CH2 on an otherwise clean Mo(110) surface (adsorbed as the whole molecule, 0.89 per square nanometre) was studied in rev-vdW-DF2 (remark: the same calculation in r2SCAN+rVV10 missed its lab check), where its adsorption energy (negative if bound) equals -4.90 eV. adsorbed TiCl4 on a bare α-Al2O3 (0001) surface (adsorbed as the whole molecule, 0.73 per square nanometre) was studied in ωB97M-V//r2SCAN+rVV10 (remark: not checked against measurements; partly dissociated, with a bond stretched by over 18%), where its adsorption energy (negative if bound) equals -3.47 eV. HF adsorbed on InP(100)-(2×2), ending in P dimers with one H each (coverage 0.72 per nm², intact) was studied in rev-vdW-DF2//r2SCAN+rVV10 (remark: not checked against measurements), where its adsorption energy (negative if bound) equals -0.32 eV. SiH3 on the Si(100)-(2×1):Cl surface, one Cl on every dimer atom (adsorbed as the whole molecule, 0.85 per square nanometre) was studied in RPBE-D3//r2SCAN+rVV10 (remark: not checked against measurements; a self-trapped state could be lower; the gap nearly closes, so it's sensitive to the cell and method; at best metastable, as a reacted form is lower in r2SCAN+rVV10), where its adsorption energy (negative if bound) equals -0.32 eV. SiHCl3 on AlN(0001) with 75% of top Al sites capped by NH2 and 25% by NH3 (adsorbed as the whole molecule, 1.00 per square nanometre) was studied in RPBE-D3//r2SCAN+rVV10 (remark: not checked against measurements; the slab has an unscreened polarization field), where its adsorption energy (negative if bound) equals -0.37 eV. Within r2SCAN+rVV10//rev-vdW-DF2, CH3(ads) on Ti5Si3(0001) with Si/Ti termination (remark: the same calculation in rev-vdW-DF2 missed its lab check; run without spin, with rev-vdW-DF2's change with spin added; the program warned about an electronic state) is found to have an adsorption energy (negative if bound) of -3.15 eV and a formation energy (against CH4(g) and H2(g)) of -0.80 eV. Within vdW-DF2, AlMeCl2 adsorbed on TiN(111), with a full layer of NH in the places of the next N (adsorbed as the whole molecule, 1.08 per square nanometre) (remark: not checked against measurements; an idealized termination; counts from the monomer, though the vapour can be largely dimers) is found to have an adsorption energy (negative if bound) of -1.11 eV. Within rev-vdW-DF2//r2SCAN+rVV10, AlMe3 adsorbed on bare monoclinic HfO2(-111) (adsorbed as the whole molecule, 0.76 per square nanometre) (remark: not checked against measurements; counts from the monomer, though the vapour can be largely dimers) is found to have an adsorption energy (negative if bound) of -1.98 eV. H2S on GaN(0001) with 75% of top Ga sites capped by OH and 25% by H2O (adsorbed as the whole molecule, 0.95 per square nanometre) was studied in r2SCAN+rVV10 (remark: not checked against measurements; the slab has an unscreened polarization field; the surface is metastable, as it has a lower form), where its adsorption energy (negative if bound) equals -0.38 eV. Within r2SCAN+rVV10//rev-vdW-DF2, Cu(acac)2 adsorbed on Al-terminated θ-CuAl2(001) precovered with 10.9 O per nm² (1.83 nm² cell, acac: acetylacetonate) (remark: the same calculation in rev-vdW-DF2 missed its lab check on clean surfaces; the surface itself rearranges; the layer rearranges into a lower form than its reference; an adsorbed state may be short-lived; it may split as it lands) is found to have an adsorption energy (negative if bound) of -4.60 eV. Within ωB97M-V//r2SCAN+rVV10, SiMe2(NMe2)2 adsorbed on hydroxylated wurtzite ZnO(10-10), with 3.0 terminal OH, 3.0 bridging OH and 3.0 H2O per nm² (coverage 0.75 per nm², intact) (remark: not checked against measurements) is found to have an adsorption energy (negative if bound) of -0.82 eV. SiBr4 on O-precovered Ru(0001) (quarter monolayer, hcp hollows, 2×2 periodicity) (adsorbed as the whole molecule, 0.99 per square nanometre) was studied in rev-vdW-DF2 (remark: not checked against measurements; at best metastable, as a reacted form is lower in r2SCAN+rVV10), where its adsorption energy (negative if bound) equals -1.57 eV.